Computed values

| Crystal | Symmetry | System | Theory | Remark | Result |
|---|---|---|---|---|---|
| elemental silicon (Si) | - | complex of a substitutional N impurity and a substitutional Al impurity, charge -1, spin 1/2, about Cs symmetry, nucleus: Si with 4 Si at 2.35 to 2.36 Å, 3.75 Å from the atom with the most spin, mean of 2 alike | PBEsol on HSE06 geometries | - | integrated spin magnetization in the atom's Voronoi volume 0.035 electrons |
| bare W(110) vs. a-TiO₂ (4.1 OH/nm²) | - | initial uptake of tetrakis(dimethylamido)hafnium after the inhibitor acetylacetone (enol) (100 Pa; a full layer wherever it stays), gas-phase precursor at a pressure of 10 Pa | transition-state theory on r²SCAN+rVV10 (no better than guessing on published processes) | this method missed its lab check on sticking probabilities; first steps on ideal surfaces, not a film's selectivity; one patch of a glass that a learned potential made; this approach missed its lab check on selectivity; uptake on W(110) may be too high | log10 of the uptake rate ratio of W(110) to TiO₂ at 150 °C -16.5 |
| an adlayer of atomic Cl on Al/Ir-terminated IrAl(110) | - | 1.02 nm² cell | r²SCAN+rVV10//rev-vdW-DF2 | not checked against measurements; the surface itself rearranges | ΔEf per adsorbate at 9.8 nm^-2 vs. Cl₂(g), mean -1.86 eV |
| COH* dissociation into OH* and C* on Pt(111) | - | - | harmonic transition-state theory on r²SCAN+rVV10//rev-vdW-DF2 | the same calculation in rev-vdW-DF2 missed its lab check on barriers | log10 kf(200 °C) in s⁻¹ -7.6; log10 kf(300 °C) in s⁻¹ -4.1; log10 kf(400 °C) in s⁻¹ -1.5; log10(k_rev/s⁻¹) at 300 °C, per site at unit coverages 5.8 |
| cleavage of hydrogen from surface-bound COH, with CO and H both staying adsorbed, on tetragonal MoSi₂(112) terminated by silicon | - | - | harmonic transition-state theory on rev-vdW-DF2 | this method missed its lab check on barriers | log10 kf(200 °C) in s⁻¹ 5.6; log10 kf(300 °C) in s⁻¹ 6.9; log10 kf(400 °C) in s⁻¹ 7.8; log10(k_rev/s⁻¹) at 300 °C, per site at unit coverages 2.0 |
| the second transition state in the aqueous cleavage of the B-O bond of [B(OH)F2-OSiH3]⁻ (a cluster model of borosilicate glass) by OH⁻ | - | 3 further explicit waters, etchant at 1 mol/L, dissociative path; at this point: B-O forms and H transfer | ωB97M-V/SMD//B3LYP-D4 | continuum solvation is poor at so high a charge | net atomic charge of the boron centre from intrinsic atomic orbitals 0.98 e; q_IAO(leaving O) -1.05 e; WBI of the forming B–O bond 0.26 |
| zinc and vanadium co-doped AlN, hexagonal BN-like polymorph with planarity enforced, 16.7% and 8.33% of cation sites respectively | - | zero external stress, random alloy modelled by one Al₃₆Zn₈V₄N₄₈ SQS | r²SCAN+rVV10 | not checked against measurements | unit-cell edge length a 3.311 Å; c-axis lattice parameter 4.225 Å |
| amorphous SiO2 with 4.1 OH per nm² | - | band of the symmetric Si-O stretch of O bonded to C and Si (mixed with the skeletal bend at Si bonded to C and three O; one mode per cell) at the reacting site after the step O-H* + SiPh(OMe)3 → O-SiPh(OMe)2* + MeOH, 1.5 nm² cell | r²SCAN+rVV10 | one small patch, and a learned potential made the glass; the product may have lower forms | average length of the bonds undergoing the stretching vibration 1.645 Å; k∥ (Cartesian, interatomic, along the bond) 23.2 eV/Å²; proportion of the band due to the named motion 38 % |
| C impurity at the Mo(110)/bcc-Ta(110) coincidence-site-lattice interface | - | Γ = 1/0.63 atoms/nm², 9:8 interface supercell, twisted by 19.5°, Ta lattice strained 1.1% and 1.1% | RPBE | the same calculation in r2SCAN missed its lab check; an idealized interface, with no sites tried inside the Ta; an atom of the conductor has entered the other material | Rice-Wang change in work of separation per solute atom, solute on the Mo fracture surface (negative if embrittling) -0.47 eV |
| gas-phase reaction Ru(C6H6) + Si(OH)4 → RuH(OSi(OH)3)(C6H6) | - | second reactant: a molecular model of a silanol, in a model with no Si-H; surface modeled: silica | r²SCAN-D4//ωB97X-D3(BJ) (ωB97X-V for some structures) | not checked against measurements; another of the model's groups binds in the highest saddle, which may lie too low | activation enthalpy ΔH‡ at 298 K for the triplet pathway from isolated reactants -13.5 kJ mol⁻¹ |
| gas-phase dissociative ionization e⁻ + GaF3(NHMe2) → GaF2(NHMe2)⁺ + F + 2 e⁻ | - | - | ωB97M-V//ωB97X-D3(BJ) | not checked against measurements | thermochemical threshold at 0 K 12.46 eV |
| vapor-phase elimination of atomic I from GeClI₂ to give GeClI | - | - | CCSD(T)//ωB97X-D3(BJ) | not checked against measurements | bond dissociation energy D_0 0.87 eV |
| CH₂CCHCCH₂* + O* → CH₂CCHCCH* + OH* on Mo(111) | - | - | rev-vdW-DF2 | - | carbon-hydrogen distance in the activated complex (bond being broken) 1.52 Å; H-O bond length in the transition state (forming bond) 1.30 Å; absolute value of the transition-state imaginary frequency, frozen slab 1507 cm^-1; transition-state net Bader charge of the adsorbate -2.75 e; zero-point energy contribution to the forward activation barrier -0.17 eV |
| copper (Cu) | - | complex of a single vacancy and a substitutional Si impurity, lowest-energy state along the hop path | RPBE | a rival form or path lies close; the same calculation in PBEsol missed its lab check | lowest principal elastic dipole moment (positive sign: defect expands the lattice) -3.9 eV; intermediate eigenvalue of the elastic dipole tensor (positive for lattice expansion) -3.4 eV; highest principal component of the elastic dipole tensor, P_max (positive for expansion of the host) -2.6 eV |
| uncovered (110) face of tungsten | - | C atom (in C5H5; bonded to H and 2 C, and to 2 W of the surface) of the adsorbed product of the step RuCp2 → Ru(C5H5)* + C5H5*, surface concentration Γ = 0.88 nm⁻² | r²SCAN ΔSCF on r²SCAN+rVV10 geometries | its lab check passed, but had no case like this; the product may have lower forms | carbon 1s electron binding energy below the Fermi level after calibration against a single experimental peak 284.26 eV |
| Cl substituting for Al at the Σ3 (111)[1-10] symmetric tilt grain boundary in CsCl-type RuAl | - | one solute atom per 0.62 nm² | DFT (PBEsol) | not checked against measurements; the fracture surfaces are metastable | Rice-Wang strengthening energy per solute atom (positive = strengthening, negative = embrittling), solute in its most stable site on either fracture surface -3.33 eV |
| gaseous InH3(NCMe) | - | name: (acetonitrile)trihydridoindium | ωB97M-V without VV10//ωB97X-D3(BJ) | - | μ_tot 7.33 D |
| antiparallel bilayer of CdI2-type PbCl2 on InSe in AbbA AcB stacking | - | stacking listed bottom to top, anions in uppercase, layers strained to a common in-plane lattice constant | optB86b-vdW | not checked against measurements; sensitive to the choice of valence shells | total energy minus that of the AbbA BaC structure 79.91 meV per unit cell; interlayer gap Δz between the interfacial atomic planes 3.680 Å |
| reaction Ru(hfac)* → Ru(CF3C(O)CC(CF3)O)* + H* on Ru(0001) | - | hfac: hexafluoroacetylacetonate | r²SCAN+rVV10//rev-vdW-DF2 | the same calculation in rev-vdW-DF2 missed its lab check | activation energy from the adsorbed reactant 0.45 eV |
| HfCuSi2 | P4/nmm | r2SCAN structure | r²SCAN + SOC | - | ballistic conductance per unit area across the (001) plane 0.400 ×10¹⁵ S/m²; ballistic conductance per unit area across the (100) plane 0.553 ×10¹⁵ S/m²; ballistic conductance per unit area across the (110) plane 0.511 ×10¹⁵ S/m²; ballistic conductance per unit area across the (101) plane 0.543 ×10¹⁵ S/m²; ballistic conductance per unit area across the (111) plane 0.513 ×10¹⁵ S/m² |
| polar orthorhombic ZrO₂ whose cation sites are 12.5% Al and 6.25% Ge, with 3.12% of the O sites vacant to compensate | - | at zero stress, single quasirandom Zr₂₆Al₄Ge₂O₆₂ supercell without domain walls, tensor axes: 1 long axis, 3 along P (P = 0 in fluorite) | r2SCAN meta-GGA | not checked against measurements; the polar phase is strongly distorted | stiffness coefficient C44 58 GPa; stiffness coefficient C55 18 GPa; stiffness coefficient C66 74 GPa |
| the a fault with a vector of about [0.7 -0.7 0.5], which began as the antiphase boundary on (1 1 0) with displacement vector 1/2[1 -1 1] in CsCl-type RhAl | - | - | r2SCAN meta-GGA | it slid to another displacement vector as it relaxed | maximum interstitial hole radius, hole centre to nearest atom centre 1.94 Å |
| Y₂Al | #62 | after r2SCAN structural relaxation, unit cell with b < a < c | LAK | - | resistivity–mean free path product for transport along a, constant-λ approximation 23.2 ×10⁻¹⁶ Ω m²; ρ₀λ product along b (constant mean free path approximation) 32.4 ×10⁻¹⁶ Ω m²; ρ₀λ product along c (constant mean free path approximation) 23.3 ×10⁻¹⁶ Ω m²; ρλ product (constant mean free path, from the direction-averaged conductivity) 25.6 ×10⁻¹⁶ Ω m² |
| the gas-phase dissociative ionization e⁻ + TaO → Ta⁺ + O + 2 e⁻ | - | - | PBE0-D3(BJ)//ωB97X-D3(BJ) | not checked against measurements; an atom's spin-orbit lowering may be too small | thermochemical threshold at 0 K 15.16 eV |